Simulation summary

- Ni5CuIn2 (Pbam): r2SCAN absolute value of eQV_zz/h at the indium nucleus 14.3 MHz, highest NQR transition frequency for In 2.36 MHz
- Nb₂NiB₂ (Cmmm): r2SCAN unscreened Drude ħω_p 3.44 eV, minimum principal-axis bare plasma energy ħω_p,min 3.15 eV, first (lowest) plasmon energy 21.45 eV, solar absorptance of an opaque sample 45 %, visible light transmittance of a 10 nm film 20 %, energy width ΔE of the hyperbolic window 0.00 eV